DFT results

FeNi₆Al (space group Fm3̄m) | r²SCAN | net magnetization: 0.80 μB per atom
Pd₅IrTe₄ (space group C2) | r²SCAN | net magnetization: 0.00 μB per atom
Sr₄Pb₄FeAl₃V₄O₂₄ (space group P4̄3m) | r²SCAN | net magnetization: 0.00 μB per atom
HfGe₇O₁₆ (space group P2) | r²SCAN | net magnetization: 0.00 μB per atom
Ti7C4Bi3 (space group Immm) | r2SCAN+rVV10 (remark: the magnetic order is undecided) | net magnetization: 0.07 μB per atom
ordered ZnTe₀.₈S₀.₂ (space group R3m) | HSEsol | net magnetization: 0.00 μB per atom
Li₂MgSiTe₄ (space group Pc) | r²SCAN | net magnetization: 0.00 μB per atom
NH4InSeS (space group P212121) | r2SCAN+rVV10 | net magnetization: 0.00 μB per atom
TlBi₄In₇S₁₈ (space group Pm) | HSE06+D3 | net magnetization: 0.00 μB per atom
Ni3Ga2Ge (space group P212121) | r²SCAN | net magnetization: 0.00 μB per atom
Zn3Rh2SnO8 (space group C2/m) | r²SCAN | net magnetization: 0.00 μB per atom
ordered SrPbTe₀.₅Se₁.₅ (space group I4/mmm) | r2SCAN+rVV10 | net magnetization: 0.00 μB per atom
Mn₄Rh₃Te₄ (space group R3m) | r²SCAN | net magnetization: 1.58 μB per atom
Fe₄Ga (space group I4/m) | r²SCAN | net magnetization: 2.08 μB per atom
P₂Te₃ (space group P2₁/c) | r2SCAN+rVV10 | net magnetization: 0.00 μB per atom
Zr₃O₅(SO₃) (space group P2₁/c) | r²SCAN | net magnetization: 0.00 μB per atom
PbHg₃S₄ (space group I4̄2m) | r²SCAN | net magnetization: 0.00 μB per atom
CsSc₃Te₄ (space group P3̄m1) | r²SCAN | net magnetization: 0.00 μB per atom
CuScO₃ (space group Pnma) | r²SCAN | net magnetization: 0.00 μB per atom
GdY₇Si₈O₂₈ (space group P1) | r²SCAN (remark: the magnetic order is undecided) | net magnetization: 0.16 μB per atom
Ac₄Co₃GaO₁₂ (space group P1̄) | r2SCAN+U (remark: the magnetic order is undecided) | net magnetization: 0.15 μB per atom
Al₄Ge₃O₁₂ (space group P2₁2₁2) | r2SCANh | net magnetization: 0.00 μB per atom
YCo₂Al₃Si₂O₁₂ (space group I4₁/acd) | r2SCAN+U | net magnetization: 0.00 μB per atom
La₂Ni₂Br (space group P6̄m2) | r²SCAN | net magnetization: 0.00 μB per atom